Task: estimate the HSE result for intermetallic Nb3Mo4Cu (I4/mmm) (remark: without LO-TO splitting).
Answer: highest optical phonon frequency at Γ 257 cm⁻¹

Q: What does SevenNet-0+D3(BJ) (machine-learned potential) give for ordered Sr0.5Ca0.5TiF5 (C2)?
A: The GH is 22.05 GPa, the Young's modulus (Voigt–Reuss–Hill average) is 59.31 GPa, the highest Gamma-point phonon wavenumber of the calculated cell is 558.8 cm⁻¹, the formation energy referenced to the C2/c phases of CaTiF5 and SrTiF5 is 0.411 meV/atom, the Poisson's ratio (Voigt–Reuss–Hill average) is 0.344 and the longitudinal wave velocity of the polycrystalline aggregate is 5.473 km/s.

Q: What does r²SCAN give for CuNa2PS4 (I-4)?
A: The volume is 21 A^3/atom.

Q: What does r²SCAN give for intermetallic Sc2AuAl (P4/mmm)?
A: The formation enthalpy is -0.7 eV/atom.

Q: What does SevenNet-l3i5+D3(BJ) (machine-learned potential) give for BiGaO2S (P4mm)?
A: The volume is 16 A^3/atom.

Q: What does MACE-MPA-0+D3(BJ) (machine-learned potential) give for BeCd3S4 (beryllium cadmium sulfide) (P-43m) (under biaxial strain of -0.5% in the (001) plane)?
A: The strain energy is 0.208 meV/atom and the average of the two in-plane principal stresses (tension taken as positive) is -0.307 GPa.

Task: estimate the HSEsol result for AlB4N5 (Imm2) (under biaxial strain of +2% in the (001) plane).
Answer: computed Eg 4.4 eV

Task: estimate the HISS+SOC result for Hf2N4OSTi2 (Amm2) (remark: doubtful: the cell and its end members may not have kept one structure).
Answer: formation energy referenced to the I4mm phases of HfTiN2O and HfTiN2S 73.99 meV/atom

Q: What does MACE-MPA-0 (machine-learned potential) give for Cd2InLa3Mg3Sc3 (Imm2)?
A: The formation enthalpy is -0.2 eV/atom.

Q: What does GGA-PBEsol give for intermetallic Au2AgSn3In2 (P-4m2)?
A: The formation enthalpy is 0.0 eV/atom.

Task: estimate the r²SCAN result for intermetallic Zr2WIn (P4/mmm) (remark: without LO-TO splitting).
Answer: highest optical phonon frequency at Γ 223 cm⁻¹

Q: What does GGA-PBEsol give for ordered Zn0.5Hg0.5C2N2Se1.5S0.5 (P1)?
A: The bulk elastic modulus is 7 GPa.

Q: What does GGA-PBEsol give for PbO (P63/mmc)?
A: The lowest zone-centre optic mode frequency (negative when imaginary) is -135.8 cm⁻¹.

Q: What does PET-OMat-S (machine-learned potential) give for intermetallic Ca4La4IrRu (I4/mmm) (under biaxial strain of +0.5% in the (001) plane)?
A: The strain energy is 0.457 meV/atom and the average of the two in-plane principal stresses (tension taken as positive) is 0.408 GPa.

Task: estimate the GGA-PBEsol result for NaLaTi2O6 (sodium lanthanum titanium oxide) (C2/m).
Answer: polycrystalline transverse sound velocity 3.122 km/s and θD^el 413.0 K

Q: What does r²SCAN give for YCu3P (yttrium copper phosphide) (I4mm)?
A: The bulk elastic modulus is 124 GPa.

Q: What does r²SCAN give for LaNO2Zr (I212121)?
A: The highest Gamma-point phonon wavenumber of the calculated cell is 814.8 cm⁻¹.

Q: What does PET-MAD-S 1.6 (machine-learned potential) give for TaNb2Mo2Rh (I4mm)?
A: The GH is 78.72 GPa, the Young's modulus (Voigt–Reuss–Hill average) is 206.9 GPa, the highest Gamma-point phonon wavenumber of the calculated cell is 249.9 cm⁻¹, the formation energy referenced to the P4/mmm phases of Ta3Mo2Rh and Nb3Mo2Rh is -5.360 meV/atom, the Poisson's ratio (Voigt–Reuss–Hill average) is 0.314 and the longitudinal wave velocity of the polycrystalline aggregate is 5.114 km/s.

Task: estimate the GGA-PBEsol result for KNa2LaI6 (potassium sodium lanthanum iodide) (R3) (under biaxial strain of +0.5% in the (0001) plane) (remark: without LO-TO splitting).
Answer: highest optical phonon frequency at Γ 150 cm⁻¹

Task: estimate the GGA-PBEsol result for Al2Zr2O7 (aluminum zirconium oxide) (Fd-3m).
Answer: lowest zone-centre optic mode frequency (negative when imaginary) -280.5 cm⁻¹

Q: What does LAK give for GaAlNAs (Pmn21)?
A: The N(E) within ~0.4 eV of EF is 0.030 states/eV per atom.

Task: estimate the HSE result for intermetallic BaZrCu (P4/nmm).
Answer: lowest zone-centre optic mode frequency (negative when imaginary) 59.96 cm⁻¹

Q: What does SevenNet-0 (machine-learned potential) give for In4S2Te3Se (P1)?
A: The volume is 34 A^3/atom.

Q: What does PET-OMAD-S (machine-learned potential) give for Ta2Nb3VC3 (tantalum niobium vanadium carbide) (P3m1)?
A: The GH is 78.65 GPa, the Young's modulus (Voigt–Reuss–Hill average) is 209.3 GPa, the single-crystal elastic constant C11 is 382.2 GPa, the single-crystal elastic constant C12 is 108.8 GPa, the single-crystal elastic constant C13 is 125.3 GPa and the single-crystal elastic constant C33 is 371.7 GPa.